Calculations on monoclinic GaS2Sc6Te3 (space group C2/m) with r²SCAN yield a volume of 22.1 Å³ per atom.
Calculations on orthorhombic MgMn3Pd4 (space group Fmmm) with r²SCAN yield a formation energy of -0.57 eV per atom.
With r²SCAN, we obtain for tetragonal MnTiW2 (space group P4/nmm) a volume of 14.5 Å³ per atom.
Calculations on monoclinic C7H6CuIN4 (space group C2) with r²SCAN+rVV10 yield a hole mass (along c) of 5.4 m_e and a hole mass (along b) of 9.9 m_e.
Measurements on ZnS (phase not stated) find a bulk modulus of 76.9 GPa. With r²SCAN, we obtain for ZnS (space group R3m) a bulk modulus of 78 GPa.
With r²SCAN, we obtain for La3CuGe (space group C2/m) a magnetic moment of 0.25 μB per atom.
Calculations on tetragonal Cu4Mo (space group I4/mmm) with r²SCAN yield a states at the Fermi level per eV per atom of its element (Mo 4d) of 0.85 and a states at the Fermi level per eV per atom of its element (Cu 3d) of 0.11.
With r²SCAN, we obtain for Ti4NbN4 (space group I4/m) a reflectance (450 nm) of 58 %, a reflectance (550 nm) of 66 %, a reflectance (633 nm) of 67 % and a reflectance (650 nm) of 66 %.
Calculations on hexagonal DyInPd (space group P-62m) with r²SCAN yield a states at the Fermi level per eV per atom of its element (Dy 5d) of 1.10, a states at the Fermi level per eV per atom of its element (Pd 4d) of 0.19, a states at the Fermi level per eV per atom of its element (In 5s) of 0.029 and a states at the Fermi level per eV per atom of its element (In 5p) of 0.83.
With r²SCAN, we obtain for Tb2NpN4 (space group Pbam) a net moment without 4f moments of 0.00 μB per formula unit.
With r²SCAN shifted to the HSE06 gap, we obtain for monoclinic Ba2O6RuTl (space group C2/m) a theoretical onset above band gap of 0.29 eV, an onset of direct absorption at 10 per μm of 2.86 eV, a direct absorption at 589 nm of 2.1 per μm and an efficiency of an ideal solar cell 0.5 μm thick by direct absorption of 19.9 %.
With r²SCAN, we obtain for hexagonal In3La8Ru (space group P63mc) a mean Bader basin volume (La) of 28.1 Å³, a mean Bader basin volume (Ru) of 32.7 Å³ and a mean Bader basin volume (In) of 42.0 Å³.
Calculations on monoclinic BiCs2LaSe4 (space group P2/m) with r²SCAN+rVV10 yield a hole mass (at 3° from a) of 0.33 m_e, a hole mass (at 3° from the normal to the ab plane) of 2.0 m_e and a hole mass (along b) of 2.2 m_e.
With r²SCAN, we obtain for cubic TiV2W (space group Fm-3m) an electrons per atom (filled shells, Ti 3d) of 2.9, a band centre from the Fermi level (filled shells, Ti 3d) of -1.69 eV, an electrons per atom (filled shells, V 3d) of 3.9, a band centre from the Fermi level (filled shells, V 3d) of -1.54 eV, an electrons per atom (filled shells, W 5d) of 5.2 and a band centre from the Fermi level (filled shells, W 5d) of -2.05 eV.
Calculations on orthorhombic CuV5 (space group Cmmm) with r²SCAN yield a volume of 13.2 Å³ per atom.
Calculations on rhombohedral CsF6P (space group R-3) with r²SCAN shifted to the HSE06 gap yield an onset of direct absorption at 1 per μm of 10.79 eV, a theoretical onset above band gap of 0.80 eV, an onset of direct absorption at 10 per μm of 11.29 eV, a direct absorption at 589 nm of 0.00 per μm and an efficiency of an ideal solar cell 0.5 μm thick by direct absorption of 0.0 %.
With r²SCAN+rVV10, we obtain for triclinic Ag2BaBr8Th (space group P-1) a field gradient Vzz (Th) of 16.3 ×10²¹ V/m², a field gradient's asymmetry (Th) of 0.97, a quadrupole coupling size (Th) of 1227 MHz and a highest NQR line (Th) of 326 MHz.
Calculations on cubic AgBr6CeFr2 (space group Fm-3m) with r²SCAN+U yield a formation energy of -1.83 eV per atom.
With r²SCAN shifted to the HSE06 gap, we obtain for orthorhombic Na5O4Tl (space group Pbca) a refractive index at long wavelengths of 1.82, an electronic permittivity of 3.30, a refractive index at 589 nm of 1.96, a birefringence at long wavelengths of 0.035, a birefringence at 589 nm of 0.030 and an onset of direct absorption at 1 per μm of 2.56 eV.
With r²SCAN, we obtain for orthorhombic CrP2V (space group Pmc21) a mean Bader charge (V) of 1.21 e, a mean Bader charge (Cr) of 1.02 e and a mean Bader charge (P) of -1.12 e.
With r²SCAN, we obtain for monoclinic KRbSnZn (space group P21/m) an electrons per atom (filled shells, Rb 4p) of 6.0, a band centre from the valence band top (filled shells, Rb 4p) of -12.64 eV, an electrons per atom (filled shells, K 3p) of 6.0, a band centre from the valence band top (filled shells, K 3p) of -15.28 eV, an electrons per atom (filled shells, Zn 3d) of 10 and a band centre from the valence band top (filled shells, Zn 3d) of -7.14 eV.
Calculations on orthorhombic BaCoN (space group Pnma) with r²SCAN yield a mean Bader charge (Ba) of 1.32 e, a mean Bader charge (Co) of 0.21 e and a mean Bader charge (N) of -1.53 e.
With r²SCAN+rVV10, we obtain for Pa2InSb3 (space group P-4m2) a permittivity at 633 nm (ε1) of 3.1 and a permittivity at 633 nm (ε2) of 25.
With r²SCAN+rVV10, we obtain for rhombohedral As2Ca3 (space group R-3c) a nearest neighbours (Ca–As) of 2.89 Å.